Computed values

compound, system, theory, remark, generalised stacking-fault enthalpy measured from the AbA BcB registry [meV per unit cell], interlayer spacing d (between the facing atomic planes) [Å]
a bilayer of MoSSe (S-Mo-Se from the bottom) on MoSSe (Se-Mo-S from the bottom) midway between AbA BcB and AbA CaC stacking, "under a vertical pressure of 8 GPa, sites lettered from the bottom, anions in capitals", r²SCAN+rVV10, not checked against measurements, 57.64, 2.645